Calculated properties

Task: estimate the r2SCAN result for ordered CdSiP0.5Sb0.5As in C2, monoclinic (+2% strain along [010], no Poisson relaxation).
Answer: calculated minimum vertical band gap 0.844 eV

Q: What does HSE06 give for FeZnSe2 in P-4m2, tetragonal (remark: not the ground state)?
A: The largest atomic spin magnetic moment is 3.566 μ_B.

Task: estimate the PET-MAD-S 1.6 (machine-learned potential) result for La2SrS2F4 in I4/mmm, tetragonal (ε_biax = +0.5% in the (001) plane).
Answer: atomic volume 18.2 Å³/atom

Task: estimate the r2SCAN result for Mg3SeO2 in Cmc21, orthorhombic.
Answer: ΔH_f -2.40 eV per atom

Q: What does r2SCAN give for Al6P3AsSb2 in P3m1, trigonal?
A: The calculated electronic band gap is 0.60 eV.

Q: What does r2SCAN+rVV10 give for CuBa4NaC2O10 in I-42m, tetragonal (P = 12 GPa)?
A: The atomic volume is 12.8 Å³/atom.

Task: estimate the HSE06 result for n = 2 Ruddlesden–Popper Ti2Sr3O7 (biaxially strained by +1.6% in the (001) plane, cell otherwise fixed).
Answer: calculated minimum vertical band gap 3.667 eV

Task: estimate the r2SCAN result for In2Fe2LaB in P4/mmm, tetragonal.
Answer: lowest q = 0 optical phonon frequency ν_opt (minus sign if imaginary) 81.35 cm⁻¹